Calculated properties

Ca in place of Hf paired with a vacancy of O at the 180° domain wall on (010) in polar orthorhombic (Pca21) Hf0.5Zr0.5O2, with the tetragonal pattern reversed and the polar layers in register, which is locally Pbca, cations ordered in planes that alternate along c, charge 0, defect at (0, 0, 0) and (0.25, -0.25, 0.25) of the non-polar parent's cell, 3-fold O site, one defect per 53 Å² of wall, wall moving with oxygen crossing the cation plane
functional: HSE06 on r2SCAN+rVV10 geometries
remark: not checked against measurements
easier-direction activation barrier for a domain-wall step across the defect: 0.947 eV
energy barrier for the domain wall to step through the defect in the harder direction: 1.045 eV
maximum cumulative energy rise as the domain wall passes the defect, easier direction: 0.960 eV
highest overall energy barrier for domain-wall motion past the defect in the harder direction: 1.045 eV
energy barrier for moving the defect-free domain wall over the same wall area: 0.849 eV

spinel cobaltosic oxide
functional: rev-vdW-DF2
remark: not checked against measurements; open d shells are described poorly without a U
harmonic formation free energy at 200 °C relative to solid Co and gaseous O2 at 1 bar: -0.883 eV atom⁻¹
harmonic formation free energy at 300 °C relative to solid Co and gaseous O2 at 1 bar: -0.827 eV atom⁻¹
harmonic formation free energy at 400 °C relative to solid Co and gaseous O2 at 1 bar: -0.771 eV atom⁻¹

the gas-phase reaction GeMe3Et → GeHMe3 + C2H4
functional: CCSD(T)//PBE0-D3(BJ)
remark: not checked against measurements
ΔH(298 K) of reaction: 114.4 kJ mol⁻¹

am-Ti42C17N41, non-spin-polarized DFT, bonding tolerance of 0.45 Å on the covalent radii sum
functional: r2SCAN
remark: a learned potential made the glass
mean number of like neighbours per C atom: 1.03
mean C-N coordination number (N around central C): 0.35
mean C-Ti coordination number (Ti around central C): 3.98
mean N-C coordination number (C around central N): 0.14
mean N-Ti coordination number (Ti around central N): 4.38
mean Ti-C coordination number (C around central Ti): 1.59

bare (111) face of copper, tricarbonyl(trimethylenemethane)ruthenium adsorbed on a full inhibitor layer of butylphosphonic acid (bound by BuPO3H2 → PC4H10O3* + ½ H2; 5.4 per nm²), less one molecule per cell,, A = 1.48 nm² per cell
functional: transition-state theory on optB88-vdW//r2SCAN+rVV10
remark: not checked against measurements; the reference layer relaxed to a lower form; with estimated vibrations
log10 of the rate coefficient for molecular desorption in s⁻¹ at 150 °C: 11.9
log10 of the rate coefficient for molecular desorption in s⁻¹ at 250 °C: 13.0

platinum (Fm-3m, no. 225), migration of the carbon interstitial, highest-energy TS for 3D migration, C neighbors: 4 Pt
functional: r2SCAN
remark: run without spin, though r2SCAN would give the crystal moments
QTAIM atomic charge q(C): -0.23 e
C Bader volume: 6.6 Å3

amorphous ternary oxide containing indium and gallium in a mole ratio of 1 to 5, Ga atom (bonded to 5 O; 3.91 Å from the defect) at interstitial H (charge -1; as a hydroxyl; nearest metals Ga at 2.4 Å, Ga at 2.4 Å, In at 2.5 Å, In at 2.6 Å and Ga at 3.0 Å)
functional: LAK on r2SCAN geometries
remark: such values missed their lab check; a learned potential made the glass; metals trap two of the electrons, and in HSE06 such forms are almost never as stable as charge +1
gallium-71 quadrupolar coupling C_Q: 6.7 MHz

CaTiO3 (perovskite, 8 f.u. cell, 2 Y in place of Ca, 2 Al in place of Ti), single stress-free SQS cell, P1, axes apc ≤ bpc ≤ cpc
functional: PBEsol on r2SCAN+rVV10 geometries
remark: this method missed its lab check
optical relative permittivity parallel to a: 5.57
ε∞ (E ∥ b): 5.55
ε∞ (E ∥ c): 5.62

Si dangling bond (backed by two Si and one Ge) with added H near the interface of HfO2/SiO2 on Si0.75Ge0.25(001) strained to Si, Si0.75Ge0.25 side, 0.5 Å from interface 1, i.e. the upper (001) face of Si0.75Ge0.25 meeting SiO2
functional: r2SCAN
remark: one site in one model; a lower structure may be missing; the same calculation in HSE06 missed its lab check
detachment energy of hydrogen as a free atom, with the charge state staying at 0: 3.47 eV
E_bind(H) (relative to the isolated atom, εF at the VBM of Si0.75Ge0.25, positive if exothermic): 3.47 eV
energy gain on capture of a neutral H atom from vacuum (Fermi level at the centre of the Si0.75Ge0.25 gap, positive if exothermic): 3.47 eV
binding energy relative to an isolated H atom with the Fermi level at the conduction band minimum of Si0.75Ge0.25 (positive = bound): 3.24 eV

gas-phase reaction Hf(NMe2)3(acac) → Hf(NMe2)3 + acac, acac: acetylacetonato
functional: a collision-limit estimate on ωB97M(2)//PBE0-D3(BJ)
remark: not checked against measurements
upper-bound log10 k(p→∞) at 200 °C, with k in s⁻¹: -37.9
upper-bound log10 k(p→∞) at 300 °C, with k in s⁻¹: -27.6
upper-bound log10 k(p→∞) at 400 °C, with k in s⁻¹: -20.4

the gas-phase dissociative electron attachment e⁻ + BH2(SMe) → BH(SMe) + H⁻
functional: r2SCAN-D4//ωB97X-D3(BJ)
remark: not checked against measurements
thermodynamic energy threshold E_thr at 0 K: 3.50 eV

amorphous ternary oxide containing indium and zinc in a mole ratio of 1 to 3, Zn atom (bonded to 5 O; 3.27 Å from the defect) at an O vacancy holding two H (charge 0; as two H on metals; the missing O was bonded to 1 In and 3 Zn; nearest metals Zn at 1.9 Å, Zn at 2.1 Å, Zn at 2.2 Å, In at 2.3 Å and Zn at 3.0 Å)
functional: r2SCAN
remark: not checked against measurements; a learned potential made the glass; with the core hole its sign may differ
initial-state Zn 1s core-level binding energy shift relative to the Zn average in the defect-free film: -0.16 eV
initial-state chemical shift of the Zn 1s XPS binding energy from the same atom's defect-free value: 0.06 eV

cubic diindium trioxide, oxygen-site fluorine complexed with fluorine at an interstitial site, charge +1, spin 1/2, about C1 symmetry, nucleus: In with 6 O at 2.09 to 2.22 Å, 2.09 Å from the atom with the most spin
functional: r2SCAN on HSE06 geometries
remark: the isotropic part lacks core polarization
A_iso(¹¹⁵In): -242 MHz
¹¹⁵In anisotropic HF coupling A_aniso (A∥ = A_iso + 2A_aniso): 4.70 MHz

CsRh2As2 (I4/mmm), r2SCAN structure
functional: PBEsol
specific Sharvin conductance, (001) plane: 0.115 ×10¹⁵ S/m²
specific Sharvin conductance, (100) plane: 0.344 ×10¹⁵ S/m²
specific Sharvin conductance, (110) plane: 0.333 ×10¹⁵ S/m²
specific Sharvin conductance, (101) plane: 0.334 ×10¹⁵ S/m²
specific Sharvin conductance, (111) plane: 0.329 ×10¹⁵ S/m²

reaction SiH3N(CH3)2(g) + SiH2Cl2(g) → CH3N(CH3)SiH2SiHCl2(g) + H2(g)
functional: transition-state theory with Eckart tunneling on PW6B95-D3(BJ)//ωB97X-D3(BJ)
remark: not checked against measurements
log₁₀[k∞(100 °C)/(cm³ molec⁻¹ s⁻¹)]: -44.0
log₁₀[k∞(200 °C)/(cm³ molec⁻¹ s⁻¹)]: -37.9
log₁₀[k∞(300 °C)/(cm³ molec⁻¹ s⁻¹)]: -34.0
log₁₀[k∞(400 °C)/(cm³ molec⁻¹ s⁻¹)]: -31.2

a-Si3N4 surface bearing 4.3 NH2 groups and 4.3 NH groups per nm², reaction N-H* + RuCp2 → N-Ru(C5H5)* + CpH (RuCp2 = bis(cyclopentadienyl)ruthenium) at a full inhibitor layer of butanal (bound by butanal → C4H8O*; 0.9 per nm²), at a gas pressure of 10 Pa, in a 1.16 nm² simulation cell
functional: transition-state theory on HSE06-D3(BJ)//r2SCAN+rVV10
remark: not checked against measurements; its edge-sharing tetrahedra may be unusually reactive; one patch of a glass that a learned potential made; the slab has a lower form; with estimated vibrations
common logarithm of the net per-site reaction rate in s⁻¹ at 150 °C, competition from other reactions ignored: -20.4
common logarithm of the net per-site reaction rate in s⁻¹ at 250 °C, competition from other reactions ignored: -16.5
common logarithm of the net per-site reaction rate in s⁻¹ at 350 °C, competition from other reactions ignored: -14.0